Computed values

Task: estimate the DFT-LDA result for vanadium pentasulfide [P2/m] (under an applied pressure of 1.5 GPa) (remark: doubtful: it includes the strain energy of another functional's geometry).
Answer: enthalpy relative to the I4/mmm phase -181.1 meV atom⁻¹

Task: estimate the BKS (force field) result for silica [P41212] (under an applied pressure of 6 GPa).
Answer: enthalpy relative to the I4/mmm phase -245.8 meV atom⁻¹

Q: What does DFT (r2SCAN) give for SrO2 [Cmmm] (at 4 GPa)?
A: The enthalpy relative to the I4/mmm phase is 138.3 meV atom⁻¹.

Task: estimate the PBE+U result for vanadium pentoxide [P2/m] (under an applied pressure of 5 GPa).
Answer: enthalpy relative to the I4/mmm phase -164.2 meV atom⁻¹

Q: What does DFT (r2SCAN) give for V2Se5 [Pbam] (under an applied pressure of 3 GPa) (remark: doubtful: it includes the strain energy of another functional's geometry)?
A: The enthalpy relative to the I4/mmm phase is -267.2 meV atom⁻¹.

Task: estimate the DFT (PBEsol) result for tantalum pentoxide [Pmmn] (under an applied pressure of 10 GPa).
Answer: enthalpy relative to the I4/mmm phase -446.8 meV atom⁻¹

Task: estimate the SevenNet-0 (machine-learned potential) result for Al2Cu [P4/mmm] (under an applied pressure of 9 GPa).
Answer: enthalpy relative to the I4/mmm phase 165.9 meV atom⁻¹

Task: estimate the revTPSS result for Nb2Se5 [P2/m] (at 2 GPa) (remark: doubtful: it includes the strain energy of another functional's geometry).
Answer: enthalpy relative to the I4/mmm phase -281.3 meV atom⁻¹